At the PBE+D3(BJ) level, Se5Te (C2, monoclinic) shows an average electron effective mass of 0.08 m₀. At the DFT-PBEsol level, Pb3Zn2S3Se2 (R3m, rhombohedral) shows an average electron effective mass of 0.55 m₀. According to WC, InAlO3 (R3c, rhombohedral) has an average electron effective mass of 0.27 m₀. Experiment gives Nb2O5 (phase not stated) an electron mass of 3 m_e (density-of-states). According to DFT (r2SCAN), Nb2O5 (Cmmm) (remark: doubtful) has an average electron effective mass of 0.42 m₀. At the PBEsol+D3 level, rutile MgF2 (P42/mnm) (+1.6% uniaxial strain along [110]) shows an average electron effective mass of 0.52 m₀. According to DFT-PBEsol, MgHgAs2O7 (C2, monoclinic) has an average electron effective mass of 0.31 m₀. At the GLLB-SC level, NaLi2CuTiSe4 (P-42m, tetragonal) ((001)-plane biaxial strain: -3%) (remark: doubtful) shows an average electron effective mass of 1.35 m₀. At the TPSS level, MgO (Fm-3m) (at 6 GPa) shows an average electron effective mass of 0.37 m₀. According to DFT (LDA), K2CaC2O6 (R-3m, rhombohedral) ((0001)-plane biaxial strain: -3%) has an average electron effective mass of 0.83 m₀. At the DFT-PBE level, trigonal K3NaCr2O8 (remark: doubtful) shows an average electron effective mass of 5.60 m₀. At the DFT-PBE level, YScIn2N4 (Cm, monoclinic) (under +4.5% shear between [001] and [010]) shows an average electron effective mass of 0.15 m₀. In the lab, BaSnO3 (Pm-3m) shows an electron mass of 0.4 m_e (film, 298 K, La-doped, epitaxial on (001) SrTiO3, from thermopower vs carrier density). According to DFT (r2SCAN), BaSnO3 (I4/m) has an average electron effective mass of 0.39 m₀.